Simulation summary

When Re3CoLa5O16 (P-1) is calculated with r²SCAN+U, the stiffness matrix element C44 is 73.6 GPa, the stiffness matrix element C55 is 69.6 GPa, the stiffness matrix element C66 is 64.7 GPa, the stiffness matrix element C14 is 5.8 GPa, the stiffness matrix element C15 is 4.6 GPa and the stiffness matrix element C16 is -15.2 GPa. When CeSCl (P2_1/c) is calculated with r²SCAN+rVV10, the dNN(Ce–S) is 2.81 Å and the dNN(Ce–Cl) is 2.92 Å.